According to r2SCAN+SOC, the Ag3Au2Pd2(1 1 0) surface in C2/m, monoclinic (film 11.0 angstroms in thickness) has a near-Fermi-level density of states (DOS, window half-width ≈ 0.2 eV) of 0.308 states/eV per atom.

At the optB88-vdW level, a neutral Se vacancy (next to 4 Mg) in Mg2Zn3SSe4 in R3m (40-atom cell, from the pure elements) (remark: doubtful: it includes the strain energy of another functional's geometry) shows a ΔEf of 3.79 eV.

According to r²SCAN, CsK2I3 in I4/mmm has a bulk modulus K of 11 GPa.

According to HSE12s+SOC, a slab model of the (100) surface of TiGeO4 (≈9-Å-thick layer with the outermost Ti substituted by Sn, indices in the ordered crystal's lattice basis) has a calculated lowest direct band-gap energy E_dir of 3.744 eV.